Q: What does r²SCAN give for Cs3KF4 (Pm-3m)?
A: The mean electron effective mass is 0.46 m_e.

Task: estimate the GGA-PBEsol result for the (010) surface of GeZrO4 (Cmmm) (6.7 Å film).
Answer: ionization energy 7.52 eV

Q: What does PET-MAD-S 1.6 (machine-learned potential) give for GaAlSb2(0 1 0) surface (Cm) (6.6 Å thick)?
A: The surface energy is 0.63 J/m2.

Task: estimate the r²SCAN result for a V(P)^× center in pyrite-type silicon diphosphide (Pa-3) (24-atom simulation cell).
Answer: density of states within about 0.4 eV of the Fermi level 0.184 states/eV per atom

Task: estimate the r2SCAN+rVV10 result for thallium indium diselenide (I4/mcm) (remark: doubtful: it includes the strain energy of another functional's geometry).
Answer: formation energy -0.64 eV/atom

Q: What does GGA-PBEsol give for C40 chromium disilicide(0001) surface (P6_222) (10.6 Å thick) (remark: doubtful: it includes the strain energy of another functional's geometry)?
A: The surface energy is 2.15 J/m2.

Q: What does SCAN give for a Ti(i)^× center in PZT 50/50 (Pm) (vs. pure elements, 30 atoms/cell) (remark: doubtful: it includes the strain energy of another functional's geometry)?
A: The formation energy is 1.80 eV.

Q: What does GGA-PBE give for zinc blende gallium antimonide(1 1 0) surface (13.2 Å thick)?
A: The electron affinity is 4.08 eV.
In experiments on it, the electron affinity is 4.06 eV (single crystal, (110) face, photoelectric threshold minus gap).

Task: estimate the LDA result for an ultrathin sheet of H2NiO2 (P-3m1) (layer number N = 1).
Answer: electron affinity 1.15 eV

Q: What does GGA-PBEsol give for InAlGa2O6 (R3)?
A: The volume is 10.2 Å³/atom.

Task: estimate the GGA-PBE result for a H(i)^× center in ZrTa2C3 (P-3m1) (24-atom simulation cell).
Answer: density of states within about 0.4 eV of the Fermi level 0.293 states/eV per atom

Task: estimate the r²SCAN result for NbZrTiN3 (Fmm2).
Answer: density of states within about 0.4 eV of the Fermi level 0.399 states/eV per atom